DFT results

r2SCAN+rVV10 predicts that Na2CdTe2 (space group Ibam) has a density of 4.45 g cm⁻³, an energy above the convex hull of competing phases of 28 meV/atom and an atomization energy per atom of 2.57 eV/atom. r2SCAN meta-GGA gives monoclinic BiGdO3 (space group P2_1/m, monoclinic) a density of 8.58 g cm⁻³, an energy above the convex hull of competing phases of 34 meV/atom and an atomization energy per atom of 5.47 eV/atom. r2SCAN meta-GGA gives CoNi8Cu6 (space group P-3m1) a density of 9.26 g cm⁻³, an energy above the convex hull of competing phases of 13 meV/atom, an atomization energy per atom of 4.35 eV/atom and an electronic density of states at the Fermi level N(EF) of 0.78 per eV per atom. r2SCAN meta-GGA gives monoclinic SnSc8BaSb4Te5 (space group P2/m, monoclinic) a density of 5.20 g cm⁻³, an energy above the convex hull of competing phases of 37 meV/atom, an atomization energy per atom of 4.38 eV/atom and an electronic density of states at the Fermi level N(EF) of 0.19 per eV per atom. r2SCAN meta-GGA gives orthorhombic Ti16Sr16O47S (space group Fmm2, orthorhombic) a density of 5.04 g cm⁻³, an energy above the convex hull of competing phases of 26 meV/atom and an atomization energy per atom of 6.40 eV/atom. r2SCAN meta-GGA predicts that trigonal MgPbTeO6 (space group P-31c, trigonal) has a density of 7.12 g cm⁻³, an energy above the convex hull of competing phases of 46 meV/atom and an atomization energy per atom of 4.15 eV/atom. r2SCAN meta-GGA gives rhombohedral Ca3TeO6 (calcium orthotellurate) (space group R-3, rhombohedral) a density of 4.06 g cm⁻³, an energy above the convex hull of competing phases of -75 meV/atom and an atomization energy per atom of 5.18 eV/atom. r2SCAN meta-GGA gives orthorhombic Nb2SrO4 (space group Pbcm, orthorhombic) a density of 5.97 g cm⁻³, an energy above the convex hull of competing phases of -28 meV/atom and an atomization energy per atom of 6.61 eV/atom. r2SCAN+U gives scheelite-type calcium molybdate a density of 4.27 g cm⁻³ and an energy above the convex hull of competing phases of -185 meV/atom. As measured, it has a density of 4.255 g/cm³ (tetragonal, X-ray density). r2SCAN+rVV10 predicts that tetragonal GaNaTe2 (space group I4/mcm, tetragonal) has a density of 5.10 g cm⁻³ and an atomization energy per atom of 3.00 eV/atom. r2SCAN+rVV10 gives monoclinic BiSb7Te12 (space group C2/m, monoclinic) a density of 6.50 g cm⁻³, an energy above the convex hull of competing phases of -3 meV/atom and an atomization energy per atom of 2.76 eV/atom. r2SCAN+rVV10 gives monoclinic Nb2MgAg2O4F6 (space group P2_1/c, monoclinic) a density of 5.49 g cm⁻³ and an atomization energy per atom of 5.29 eV/atom. r2SCAN meta-GGA predicts that tetragonal HfSc2Ba3O8 (space group P4/mmm, tetragonal) has a density of 6.26 g cm⁻³, an energy above the convex hull of competing phases of 31 meV/atom and an atomization energy per atom of 6.58 eV/atom. r2SCAN+rVV10 gives MgCd2As6O18 (space group R-3m) a density of 5.71 g cm⁻³, an energy above the convex hull of competing phases of 10 meV/atom and an atomization energy per atom of 4.33 eV/atom. r2SCAN+rVV10 predicts that cubic RuMg7K8F24 (space group Pm-3m, cubic) has a density of 3.43 g cm⁻³, an energy above the convex hull of competing phases of 40 meV/atom and an atomization energy per atom of 4.62 eV/atom. r2SCAN meta-GGA predicts that rhombohedral Ta2HfYb2C5 (space group R-3m, rhombohedral) has a density of 12.42 g cm⁻³, an energy above the convex hull of competing phases of 107 meV/atom, an atomization energy per atom of 6.99 eV/atom and an electronic density of states at the Fermi level N(EF) of 0.64 per eV per atom.